Calculated properties

When titanium hafnium molybdenum carbide (Ti2HfMoC4) (P2/m, #10) is calculated with AM05, the density of states within about 0.2 eV of the Fermi level is 0.373 states/eV per atom.
When Al3InN2As2 (P3m1, #156) (+1% isotropic strain within the (11-20) plane) is calculated with AM05, the density of states within about 0.2 eV of the Fermi level is 0.093 states/eV per atom.
When ScFe (Pm-3m) is calculated with PBEsol, the density of states within about 0.2 eV of the Fermi level is 1.549 states/eV per atom, the mean Fermi velocity is 2.568 10⁵ m/s, the spin polarisation near the Fermi level is -75.88 % and the largest spin moment on one atom is 1.033 μB.
When Sc2HfN (Immm) (+2.4% biaxial strain in the (001) plane) is calculated with MN15-L, the density of states within about 0.2 eV of the Fermi level is 0.703 states/eV per atom and the mean Fermi velocity is 2.933 10⁵ m/s.
When WTiCN (Pmn21, #31) is calculated with r²SCAN, the density of states within about 0.2 eV of the Fermi level is 0.746 states/eV per atom.
We ran HISS on CaNiZnAl2 (I4mm) (on the lattice of SrNiZnAl2) and found that its density of states within about 0.2 eV of the Fermi level is 0.428 states/eV per atom.
We ran WC on intermetallic SrCaGa2 (Amm2, #38) and found that its density of states within about 0.2 eV of the Fermi level is 0.539 states/eV per atom and its mean Fermi velocity is 4.612 10⁵ m/s.
We ran r²SCAN on HfTiZn2 (P4mm) (on the lattice of HfTiAg2) and found that its density of states within about 0.2 eV of the Fermi level is 0.663 states/eV per atom and its mean Fermi velocity is 3.679 10⁵ m/s.
We ran mBEEF on intermetallic Ti6HfAl (P-6m2, #187) (+1% biaxial (0001) strain at constant perpendicular cell length) and found that its density of states within about 0.2 eV of the Fermi level is 0.836 states/eV per atom, its energy relative to the unstrained cell is 0.527 meV/atom and its mean in-plane stress, positive in tension is 2.277 GPa.
When Zr2HfS2Se2Te2 (Cm, #8) (-1.2% isotropic strain within the (001) plane) is calculated with rSCAN, the density of states within about 0.2 eV of the Fermi level is 0.132 states/eV per atom.
When Ti4BN3 (Pm-3m, #221) (at the lattice parameters of Hf4BN3) is calculated with mBEEF, the density of states within about 0.2 eV of the Fermi level is 0.431 states/eV per atom.
We ran r2SCAN+rVV10 on cubic perovskite FeSrO3 (Pm-3m, #221) (+3% isotropic strain within the (110) plane) and found that its density of states within about 0.2 eV of the Fermi level is 0.146 states/eV per atom, its spin polarisation near the Fermi level is 38.59 % and its largest spin moment on one atom is 3.437 μB. In the lab, unstrained FeSrO3 (cubic perovskite, Pm-3m) shows an ordered moment of 2.7 μB (for Fe, 77 K, stoichiometric, helical order).
We ran optB88-vdW on intermetallic Hf3Zn2In (P4/mmm, #123) and found that its density of states within about 0.2 eV of the Fermi level is 0.779 states/eV per atom.
When platinum gallium silicide (Pt4GaSi) (P4/mmm, #123) is calculated with r²SCAN, the density of states within about 0.2 eV of the Fermi level is 0.147 states/eV per atom, the Drude plasma energy (mean over directions) is 6.116 eV, the Drude plasma energy (in the basal plane) is 6.104 eV, the Drude plasma energy (along c) is 6.139 eV, the resistivity times mean free path, ρλ (mean over directions) is 17.58 10⁻¹⁶ Ω m² and the resistivity times mean free path, ρλ (in the basal plane) is 17.76 10⁻¹⁶ Ω m².
When Sc5SbAs4 (Immm) is calculated with r2SCAN+rVV10, the density of states within about 0.2 eV of the Fermi level is 0.126 states/eV per atom.
We ran r²SCAN on Ba (Im-3m) (-3% biaxial strain in the (001) plane) and found that its density of states within about 0.2 eV of the Fermi level is 1.251 states/eV per atom, its mean Fermi velocity is 3.930 10⁵ m/s, its Drude plasma energy (mean over directions) is 2.979 eV, its Drude plasma energy (in the basal plane) is 2.936 eV, its Drude plasma energy (along c) is 3.063 eV and its resistivity times mean free path, ρλ (mean over directions) is 24.21 10⁻¹⁶ Ω m².
When intermetallic BaEu4Na (P4/mmm, #123) is calculated with r²SCAN, the density of states within about 0.2 eV of the Fermi level is 1.289 states/eV per atom, the spin polarisation near the Fermi level is 49.55 %, the shear modulus (Hill average) is 7.02 GPa, the Young's modulus (Hill average) is 17.49 GPa, the elastic constant C11 is 26.47 GPa and the elastic constant C12 is -1.35 GPa.
When intermetallic SrAl2 (I41/amd, #141) (at the lattice parameters of SrZn2) is calculated with vdW-DF-C09, the density of states within about 0.2 eV of the Fermi level is 0.684 states/eV per atom.
We ran WC on intermetallic TaCu (Pmmn, #59) and found that its density of states within about 0.2 eV of the Fermi level is 0.479 states/eV per atom and its mean Fermi velocity is 4.254 10⁵ m/s.
When L10 RhV is calculated with r²SCAN, the density of states within about 0.2 eV of the Fermi level is 1.040 states/eV per atom and the mean Fermi velocity is 4.538 10⁵ m/s.
When zirconium molybdenum nitride (ZrMoN) (Pmn21, #31) is calculated with HISS, the density of states within about 0.2 eV of the Fermi level is 0.429 states/eV per atom.
We ran r²SCAN on CdO (Fm-3m) (+1.6% biaxial strain in the (001) plane, other dimensions held) and found that its density of states within about 0.2 eV of the Fermi level is 0.052 states/eV per atom, its energy relative to the unstrained cell is 6.497 meV/atom and its mean in-plane stress, positive in tension is 4.760 GPa.
When Si2CGe (P-4m2, #115) is calculated with LDA, the density of states within about 0.2 eV of the Fermi level is 0.093 states/eV per atom.
When rhodium copper telluride (RhCuTe4) (P2/m, #10) (-1.6% uniaxial strain parallel to [100]) is calculated with r²SCAN, the density of states within about 0.2 eV of the Fermi level is 0.314 states/eV per atom, the energy relative to the unstrained cell is 1.046 meV/atom and the uniaxial stress, positive in tension is -0.769 GPa.